DFT results

1. LuNb₂B₄ (Immm, No. 71): r2SCAN meta-GGA formation energy -0.78 eV per atom
2. MgSbO₂Cl (P2₁/m, No. 11): r2SCAN+U, scaled to measurement energy of Mn²⁺'s emission from r2SCAN+U 1.87 eV